| formula | symmetry | system | functional | remark | calculated E_gap [eV] |
|---|---|---|---|---|---|
| CuCd2GaTe4 | I-42m | - | GGA-PBEsol | - | 0.36 |
| LaCa6 | R-3 | - | HSEsol | - | 0.00 |
| CuIn2PtO6 | R3 | on the lattice of CuBi2PtO6 | r2SCAN meta-GGA | - | 0.00 |
| LuTaSe4 | P2/c | +5.4% shear strain between [001] and [010] | HSE12s | - | 1.19 |
| Ca3Cu2Be2P4 | P-3m1 | - | r2SCAN meta-GGA | - | 0.00 |
| LaNi4Ag | F-43m | on the lattice of LaPt4Ag | HSE06 hybrid DFT | - | 0.00 |
| OF2 | Pnma | - | HSE06+D3(BJ) | - | 5.34 |
| Pb4H6Cl10Si4 | P-1 | -3.6% uniaxial strain along [100] | DFT-LDA | - | 2.05 |
| RuTi4Al5 | P4/mmm | - | HSE06 hybrid DFT | - | 0.00 |
| NiCo6Ag | P4/mmm | at 3 GPa | HSE06 hybrid DFT | doubtful: the cell isn't fully relaxed | 0.00 |
| K7Ag5Sb4O16 | P2 | - | HSE06 hybrid DFT | - | 2.42 |
| Zr3Ta5N8 | Amm2 | - | HSE06 hybrid DFT | - | 0.00 |
| YInGaN3 | Imm2 | - | GGA-PBEsol | - | 0.70 |
| Cr4Mo3 | C2/m | - | MS2 | - | 0.00 |
| CHBr3 | P63 | at 3 GPa | GLLB-SC | - | 5.50 |
| CaGe4O9 | C2 | -0.5% biaxial strain in the (010) plane | evGW0@r2SCAN | - | 6.08 |
| CsSbN2 | Fd-3m | - | r2SCAN meta-GGA | doubtful: two programs disagree under PBEsol | 0.43 |
| Bi3SbO2S4 | Cm | at 6 GPa | r2SCAN meta-GGA | - | 1.24 |
| Mn2N | P-31m | - | r2SCAN meta-GGA | - | 0.00 |
| Pd5S | C2/m | - | optB86b-vdW | - | 0.00 |
| CaGa | Pnma | - | HSE06 hybrid DFT | - | 0.00 |
| Mg2Ti3GaO8 | R-3m | on the lattice of Mg2Al3GaO8 | HSE06 hybrid DFT | - | 0.00 |
| SnHf2S2Se4 | P3m1 | - | HSE06 hybrid DFT | - | 1.08 |
| Pt5Cu | P-62m | +5.4% shear strain between [0001] and [1-100] | rev-vdW-DF2 | - | 0.00 |